First-principles data

Crystal	Symmetry	Method	V(300 K) from an ML potential including phonons [Å3/atom]
tetragonal Tm<sub>4</sub>IrHg<sub>3</sub>	#123	a learned potential, at 300 K with vibrations, on a structure that the potential relaxed and DFT didn't	22.61
gamma-lithium iron(III) oxide	#141	a learned potential, at 300 K with vibrations, on a structure that the potential relaxed and DFT didn't	8.92
BaCd4As12	Im-3	a learned potential, at 300 K with vibrations, on a structure that the potential relaxed and DFT didn't	23.60
tetragonal KTlPb	#129	a learned potential, at 300 K with vibrations, on a structure that the potential relaxed and DFT didn't	35.26
GdMo2Al4	I4/mmm	a learned potential, at 300 K with vibrations, on a structure that the potential relaxed and DFT didn't	17.30
hexagonal Ti<sub>5</sub>Ga<sub>3</sub>H	#193	a learned potential, at 300 K with vibrations, on a structure that the potential relaxed and DFT didn't	14.84
monoclinic Li<sub>7</sub>Cr<sub>2</sub>O<sub>6</sub>F<sub>3</sub>	#12	a learned potential, at 300 K with vibrations, on a structure that the potential relaxed and DFT didn't	8.38
hexagonal Ni<sub>3</sub>TlAs	#187	a learned potential, at 300 K with vibrations, on a structure that the potential relaxed and DFT didn't	14.61